Calculated properties

- Sn$_2$SiGeSe$_8$, 2D sheet, +2.4% equibiaxial in-plane strain: PW91 electron affinity 5.81 eV
- orthorhombic Sr-Eu-Al compound SrEuAl$_8$ [Cmmm], biaxial ε$_∥$ = -4.5%, (001) plane: DFT (PBE) (remark: doubtful) density of states within about 0.2 eV of the Fermi level 0.338 states/eV per atom, spin polarisation near the Fermi level 30.44 %
- tetragonal CuO (copper oxide) [P4$_2$/mmc]: DFT (PBEsol) lowest optical phonon at the zone centre (negative if imaginary) 175.6 cm⁻¹
- trigonal CdZnSSe [P3m1]: Stillinger-Weber (force field) volume 23.6 Å³/atom